Simulation summary

| Formula | Space group | Case | Functional | Remark | Result |
|---|---|---|---|---|---|
| V3TaO10 | P-4m2 | N dopant on an O site (N_O) (next to 1 V), with 10% nitrogen | r2SCAN+D3(BJ) | doubtful | lattice constant c 4.101 Å; average distance from the dopant atom to the nearest neighboring atom 1.690 Å |
| AgTa2F12 | P-1 | freestanding sheet, 1-layer-thick film | SOGGA | - | density of electronic states g(E) within roughly 0.2 eV on either side of the Fermi level 0.375 states/eV per atom |
| Co21B6Sn2 | Fm-3m | Pt dopant on a Co site (Pt_Co) (12-fold site), 1 of 21 replaced | r2SCAN | doubtful | substitutional energy -0.1 eV |
| VMgO3 | Cmcm | - | HSE06 | doubtful | computed widest gap in the density of states around EF 4.037 eV |
| In3VO6 | R3 | - | r2SCAN | - | largest local magnetic moment (spin contribution) 1.840 μ_B; median optical excitation energy 6.991 eV; ΔE_mix vs. R-3c In2O3 and R-3c V2O3 37.20 meV/atom |
| W3TiN4 | Imm2 | - | PBEsol | - | volume per atom 10 A^3/atom |
| Al3Fe6ZrHf2 | Immm | - | PBEsol | - | net magnetic moment μ 0.2 Bohr magnetons per atom |
| perovskite CuRbF3 | I4/mcm | - | vdW-DF3-opt2 | doubtful: it includes the strain energy of another functional's geometry | enthalpy of formation -2.2 eV/atom |
| Sc2CS | P63/mmc | (11-20) surface, 8.5 Å film | HSE06 | - | conduction band minimum below the vacuum level 3.5 eV |
| Sc3YMg3(0001) slab | P6_3/m | t_film = 10.5 Å | PBEsol | - | work function φ 3.7 eV |
| Föppl-structure LiO | - | Zn dopant on a Li site (Zn_Li) (site 1 of 2), 1 of 36 replaced | EV93 | - | net spin magnetisation per cell 0.997 μ_B; largest local magnetic moment (spin contribution) 0.067 μ_B |
| NiIrY2 | Fm-3m | - | HSE06 | - | computed band-gap energy 0.0 eV |
| Al2Nb3C | P4_132 | Tl dopant on an Al site (Tl_Al), 1 of 8 replaced | r2SCAN | - | a 7.124 Å; average distance from the dopant site to its 12 nearest neighbors 2.941 Å; relative change in volume per atom 1.386 % |
| Ti2HfSb(110) slab | Cmcm | t_film = 7.6 Å | LDA | - | density of electronic states g(E) within roughly 0.2 eV on either side of the Fermi level 1.405 states/eV per atom |
| InAgSeTe | R3m | S dopant on a Te site (S_Te), 1 of 7 replaced | r2SCAN+SOC | - | density of electronic states g(E) within roughly 0.4 eV on either side of the Fermi level 0.222 states/eV per atom |
| InMo4GeC2(11-20) slab | P-6m2 | t_film = 7.8 Å | HISS | - | computed band-gap energy 0.0 eV |